Calculated properties

An In atom (bonded to 6 O; 2.77 Å from the defect) at interstitial H (charge -1; as a hydroxyl; nearest metals Ga at 2.3 Å, In at 2.6 Å, In at 2.8 Å, Ga at 3.0 Å and In at 3.3 Å) in a-InGaO (In:Ga = 3:1) was studied in LAK on r2SCAN geometries (remark: such values missed their lab check, which had only other elements; a learned potential made the glass; the structure isn't a minimum in HSE06; it may ionize in a larger cell; metals trap two of the electrons, and in HSE06 such forms are almost never as stable as charge +1; includes a lasting rearrangement of the glass), where its ¹¹⁵In quadrupolar coupling constant C_Q equals -185 MHz.
Within ωB97M-V//ωB97X-D3(BJ), the gas-phase dissociation NbF5(NMe3)⁻ → NbF4(NMe3) + F⁻ (remark: not checked against measurements) is found to have a ΔE of dissociation at 0 K of 3.43 eV.
Within r²SCAN, a Zn atom (bonded to 4 O; 3.28 Å from the defect) at an O vacancy (charge +2; the missing O was bonded to 2 In, 1 Ga and 1 Zn; nearest metals Ga at 2.1 Å, In at 2.3 Å, Zn at 2.6 Å, In at 3.1 Å and Zn at 3.3 Å) in amorphous oxide with a metal composition of In:Ga:Zn = 1:2:1 (remark: not checked against measurements; a learned potential made the glass; without the cell's charged background, about 0.2 eV higher per unit of positive charge; with the core hole its sign may differ) is found to have an initial-state Zn 1s core-level shift (CLS) from the mean Zn binding energy in the defect-free film of 0.48 eV and an initial-state contribution to the Zn 1s binding energy shift, referenced to the same atom with no defect present of 0.00 eV.
OH on Se's site in free-standing monolayer WSe2 (2H) under 2% biaxial compression was studied in r2SCAN+rVV10, where its preferred charge state when the Fermi level lies at the middle of the band gap equals 1 e.
the cleavage reaction N2H4(a) → 2 NH2(a) on the CO-covered Ru(0001) facet (9.8 CO per square nanometre) (slab cell with a surface area of 1.02 nm²) was studied in r2SCAN+rVV10//rev-vdW-DF2 (remark: the same calculation in rev-vdW-DF2 missed its lab check on clean surfaces' barriers; any barrier to entering the layer is left out), where its transition-state energy referenced to the vapour-phase reactant equals -1.59 eV.
Within HISS, the Zr_Si–V_O center in α-quartz SiO2 (P3221) (overall spin moment 0 μB when the defect charge is +2, 1 μB when it is +1, metastable arrangement when it is +1) (remark: it has rearranged away from the named sites; one charge is never the lowest (negative U); an unsure charge correction; other motions may carry the capture; one vibration describes it poorly; such barriers missed their lab check, and real ones can be far lower) is found to have a Marcus-theory energy barrier to electron capture, initial charge +2 of 0.64 eV.
Within rev-vdW-DF2 on r2SCAN+rVV10 geometries, one HCl molecule in hydrogenated amorphous silicon carbonitride (SiCN:H) with 21% H (modelled as Si46N32C26H28) (at one cell's bottleneck, in a ring of 10 Si, 6 C and 4 N atoms, centred 1.77 Å from the nearest atom of the undisturbed glass, closest contact H to H 1.42 Å) (remark: not checked against measurements; the glass is a bond-switching model; for the intact gas, which may also react with the glass) is found to have a permeation energy barrier ΔE_perm (top of the easiest pathway through the glass, with the free gas as zero) of 0.90 eV.
The etch step (*N)(*O)2Si(OH) + H2O(g) → (*O)2Si(OH)2 + *NH (H2O breaking the Si-N back bond, with a neighbouring group of the surface as the proton's relay) on amorphous Si2N2O with NH2, OH and NH surface densities of 1.7, 3.4 and 3.4 nm⁻², respectively (four-coordinate Si site, Si-O = 1.62/1.63/1.63 Å and Si-N = 1.71 Å in the initial state, 1.71 Å bond dissociates, 1.18 nm² periodic cell) was studied in transition-state theory on HSE06-D3(BJ)//r2SCAN+rVV10 (remark: r2SCAN+rVV10 missed its lab check on barriers; a higher saddle may lie on the way; a lower path may exist; its edge-sharing tetrahedra may be unusually reactive; one patch of a glass that a learned potential made; one site of one small amorphous model; the surface is metastable, as it has a lower form), where its log₁₀[r(1 Torr, 250 °C)/s⁻¹] for reaction from the gas phase (r per free site) equals -3.3, its log₁₀[r(1 Torr, 600 °C)/s⁻¹] for reaction from the gas phase (r per free site) equals -1.5, its log10 of the rate constant in s⁻¹ for reaction from the adsorbed state at 25 °C equals -9.9, its log10 of the rate constant in s⁻¹ for reaction from the adsorbed state at 250 °C equals -0.4 and its log10 of the rate constant in s⁻¹ for reaction from the adsorbed state at 600 °C equals 4.6.
Within r2SCAN on r2SCAN+rVV10 geometries, reacted Hf(NMe2)4 (turned into C8H24ClHfN4 (with Cl from the slab, on Ge)) on dimerized Ge(100) (2×1) with a monolayer of Cl, one on each dimer atom (adsorption density 0.78 nm⁻²) (remark: other products may be lower) is found to have an adsorbate-induced vacuum level shift relative to the adsorbate-free surface of -0.79 eV.
The Si_Al–Zr_Al center in wurtzite AlN (P63mc) (charge +1, spin 1/2, about C1 symmetry, nucleus: N with 1 Si at 1.73 Å, 2 Al at 1.91 to 1.92 Å and 1 Zr at 2.16 Å, 2.16 Å from the atom with the most spin) was studied in DD-PBE0 on HSE06 geometries, where its isotropic part of the nitrogen-14 hyperfine tensor equals 2.46 MHz, its ¹⁴N dipolar HFCC A_dip (A∥ = A_iso + 2A_dip) equals 1.38 MHz, its ¹⁴N quadrupole coupling constant e²qQ/h equals -1.10 MHz and its atomic spin population (Voronoi partitioning) equals 0.050 electrons.
the gas-phase dissociative electron attachment e⁻ + MnCp(CO)2(CNMe) → MnCp(CO)2⁻ + CNMe (CNMe: methyl isocyanide) was studied in r2SCAN-D4//ωB97X-D3(BJ) (remark: not checked against measurements; the double hybrid and the other functionals disagree), where its thermodynamic threshold (T = 0 K) equals 0.74 eV.
Within LC-ωPBE-D3(BJ)/SMD//B3LYP-D4, the aqueous-phase attack of the OH⁻ ion that cleaves the Si–N bond of SiF3-N(SiH3)2 (a cluster representing silicon nitride) (4 added explicit waters, c(etchant) = 1 mol/L, along the associative path) (remark: this method missed its lab check; the change with temperature is unreliable; ωB97M-V's Si-N barriers are far below those from measured etch rates) is found to have a base-10 logarithm of the per-bond Eyring rate in s⁻¹ at 80 °C and an etchant concentration of 1 mol L⁻¹ of 1.5.
Within binary-encounter-Bethe (BEB) theory on Hartree-Fock orbitals with an ωB97M-V threshold, gaseous Ta(NtBu)(NEt2) (name: (tert-butylimido)(diethylamido)tantalum) (remark: not checked against measurements) is found to have a total electron-impact ionization cross section at 8 eV of 1.12 Å², a total electron-impact ionization cross section at 10 eV of 2.16 Å², a total electron-impact ionization cross section at 12 eV of 3.61 Å² and a total electron-impact ionization cross section at 15 eV of 6.33 Å².
titanium-doped Hf0.5Zr0.5O2, monoclinic P21/c polymorph, 12.5% cation-site doping (film constrained in plane to the (111) net of the polar phase, biaxially strained by 0%, own lowest-energy orientation, alloy modeled by one Hf14Zr14Ti4O64 SQS) was studied in HSE06 on r2SCAN+rVV10 geometries (remark: not checked against measurements; the monoclinic phase is strongly distorted), where its top of the occupied states relative to that of the polar orthorhombic Pca2_1 film, anion-aligned equals -0.14 eV and its conduction-band offset relative to the polar Pca21 film (anion-aligned) equals 0.08 eV.
Within r²SCAN, a Ga atom (bonded to 4 O; 3.64 Å from the defect) at an O vacancy holding one H (charge -1; as H on metal; the missing O was bonded to 1 In and 2 Ga; nearest metals Ga at 1.3 Å, Ga at 2.0 Å, In at 2.2 Å, Ga at 3.5 Å and Ga at 3.6 Å) in amorphous In-Ga oxide (In:Ga = 1:5) (remark: such values missed their lab check; a learned potential made the glass; metals trap two of the electrons, and in HSE06 such forms are almost never as stable as charge +1) is found to have a C_Q(⁷¹Ga) of -8.9 MHz and a η_Q of 0.63.
interstitial Mg in amorphous SrTiO3 (in charge state +2, mean value across supercells) was studied in DD-PBE0 on r2SCAN geometries (remark: not checked against measurements; a learned potential made the glass), where its effective migration barrier over 10 Å, measured from the lowest site equals 2.11 eV.